LAK on r2SCAN geometries gives a Ga atom (bonded to 4 O; 3.51 Å from the defect) at an O vacancy holding two H (charge +2; as one H on metal and a hydroxyl; the missing O was bonded to 1 In, 1 Ga and 2 Zn; nearest metals Ga at 1.9 Å, Zn at 2.1 Å, Zn at 2.5 Å, In at 2.6 Å and Ga at 3.5 Å) in a-InGaZnO4 obtained at a quenching rate of 3 K ps⁻¹ (remark: such values missed their lab check; a learned potential made the glass; includes a lasting rearrangement of the glass) a quadrupole interaction constant C_Q of the ⁷¹Ga nucleus of 9.0 MHz.